According to hybrid DFT (HSE06), P on Hf's site in HfSiO4 (I41/amd) has a nearest-neighbor P-O distance (charge state +1) of 1.62 Å, a Δr(P) from the lattice site, q = +1 of 0.83 Å, a nearest-neighbor P-O distance (charge state -1) of 1.72 Å, a Δr(P) from the lattice site, q = -1 of 0.58 Å, a nearest-neighbor P-O distance (charge state -2) of 1.79 Å and a Δr(P) from the lattice site, q = -2 of 0.39 Å.
According to hybrid DFT (HSE06), a phosphorus interstitial defect in LiNbO3-type TaLiO3 has a nearest-neighbor P-O distance (charge state +5) of 1.72 Å, a nearest-neighbor P-O distance (charge state +3) of 1.66 Å, a nearest-neighbor P-O distance (charge state -1) of 1.77 Å and a nearest-neighbor P-Li distance (charge state -3) of 2.26 Å.
According to hybrid DFT (HSE06), a phosphorus dopant on a scandium site in bixbyite Sc2O3 (Wyckoff 8a site, 6-fold coordinated by O, mean neighbour distance 2.12 Å) has a nearest-neighbor P-O distance (charge state +2) of 1.76 Å, a Δr(P) from the lattice site, q = +2 of 0.00 Å, a nearest-neighbor P-O distance (charge state 0) of 1.67 Å and a Δr(P) from the lattice site, q = 0 of 0.46 Å.
According to hybrid DFT (HSE06), P on O's site in MgO (Fm-3m) has a nearest-neighbor P-O distance (charge state +5) of 1.58 Å, a Δr(P) from the lattice site, q = +5 of 1.64 Å, a nearest-neighbor P-O distance (charge state +3) of 1.68 Å, a Δr(P) from the lattice site, q = +3 of 1.53 Å, a nearest-neighbor P-Mg distance (charge state +1) of 2.34 Å and a Δr(P) from the lattice site, q = +1 of 0.00 Å.